Simulation summary

Task: estimate the B2GP-PLYP-D3(BJ)//ωB97X-D3(BJ) result for gaseous RuOCl3 (name: trichlorooxoruthenium) (remark: not checked against measurements; spin-contaminated).
Answer: E(neutral) − E(anion) at the anion's equilibrium geometry 3.86 eV